Within transition-state theory on rev-vdW-DF2//r²SCAN+rVV10, the reaction O-GaCl2* + H → O-GaCl* + HCl (ligand's removal by a hydrogen atom; following O-H* + GaCl3 → O-GaCl2* + HCl; the grafted Ga is bonded to one O and one OH of the surface) on hydroxylated α-cristobalite SiO2(101) with 4.9 single silanols per nm² (lateral cell area of 1.63 nm²) (remark: not checked against measurements) is found to have a log rate (base 10, s⁻¹ per free site) with the gas at 1 Torr as the initial state, at 100 °C of 4.4, a log rate (base 10, s⁻¹ per free site) with the gas at 1 Torr as the initial state, at 200 °C of 4.6, a log rate (base 10, s⁻¹ per free site) with the gas at 1 Torr as the initial state, at 300 °C of 4.8 and a log rate (base 10, s⁻¹ per free site) with the gas at 1 Torr as the initial state, at 400 °C of 4.9.